gas-phase reaction BaEt2 → BaHEt + C2H4 by transition-state theory on ωB97M-V//PBE0-D3(BJ) (remark: not checked against measurements; the saddle lies below the separated products) => log10 of the high-pressure-limit rate constant in s⁻¹ at 200 °C 4.6, log10 of the high-pressure-limit rate constant in s⁻¹ at 300 °C 6.2, log10 of the high-pressure-limit rate constant in s⁻¹ at 400 °C 7.3
the gas-phase reaction SeH(OH) → Se + H2O by transition-state theory on r2SCAN-D4//PBE0-D3(BJ) (remark: not checked against measurements; the products need a change of spin) => log10 of the high-pressure-limit rate constant in s⁻¹ at 200 °C -5.6, log10 of the high-pressure-limit rate constant in s⁻¹ at 300 °C -2.3, log10 of the high-pressure-limit rate constant in s⁻¹ at 400 °C 0.0
gas-phase reaction TeH(NCO) → Te + HNCO by transition-state theory on CCSD(T)//PBE0-D3(BJ) (remark: not checked against measurements; the products need a change of spin) => log10 of the high-pressure-limit rate constant in s⁻¹ at 200 °C -5.5, log10 of the high-pressure-limit rate constant in s⁻¹ at 300 °C -2.2, log10 of the high-pressure-limit rate constant in s⁻¹ at 400 °C 0.1
the gas-phase reaction Si(iBu)(OMe)3 → SiH(OMe)3 + Me2C=CH2 by transition-state theory on r2SCAN-D4//PBE0-D3(BJ) (remark: not checked against measurements) => log10 of the high-pressure-limit rate constant in s⁻¹ at 200 °C -18.8, log10 of the high-pressure-limit rate constant in s⁻¹ at 300 °C -13.2, log10 of the high-pressure-limit rate constant in s⁻¹ at 400 °C -9.3